r²SCAN gives orthorhombic MoMn2B4 (molybdenum manganese boride) (Immm) a real part of the dielectric function at 633 nm of 2.5 and an imaginary relative permittivity (2nk) at 633 nm of 23. r²SCAN gives orthorhombic Y2Zn5Ge (yttrium zinc germanide) (Cmcm) a real part of the dielectric function at 633 nm of -1.2 and an imaginary relative permittivity (2nk) at 633 nm of 22. r2SCAN+rVV10 predicts that tetragonal Ra3Nb2S7 (radium niobium sulfide) (I4/mmm) has a Fermi-level DOS projected onto Ra 6d orbitals (per eV per Ra atom) of 0.044, a Fermi-level DOS projected onto Nb 4d orbitals (per eV per Nb atom) of 0.93 and a Fermi-level DOS projected onto S 3p orbitals (per eV per S atom) of 0.085. r²SCAN predicts that La4CuAl (P21/m) has an unscreened free-carrier plasma energy ħω_p of 2.31 eV, a lowest of the three principal unscreened plasma energies of 2.20 eV, a lowest volume plasmon energy Ep of 11.33 eV, a −Re(ε)/Im(ε) at a wavelength of 633 nm of 0.45, a solar-weighted absorptance of an optically thick sample of 35 % and a luminous transmittance of a 10 nm thick film of 21 %.